DFT results

Crystal & Space group & Method & Remark & Mixing enthalpy with respect to Cm Sr$_{2}$Ni$_{2}$SnSi$_{3}$ and Cm Sr$_{2}$Ni$_{2}$SnGe$_{3}$ [meV per atom] \\
\hline
ordered SrNiSn$_{0.5}$Si$_{0.25}$Ge$_{1.25}$ & Cm & LDA & doubtful: it includes the strain energy of another functional's geometry & 6.963 \\